{"compound": "Ta substituting for Al at the Σ5 (310)[001] symmetric tilt grain boundary in L12 Al3Sc", "system": "one solute atom per 1.06 nm²", "method": "r²SCAN", "remark": "not checked against measurements", "change in Griffith work of interfacial separation per solute atom (Rice-Wang, negative if embrittling), solute at the energetically preferred site on either fracture surface [eV]": 0.94, "ΔW_sep (solute at its lowest-energy fracture-surface site) [J/m²]": 0.14, "FS segregation energy of the solute from a substitutional site in bulk Al3Sc, minimum-energy site on either fracture surface (negative = bound) [eV]": -0.58}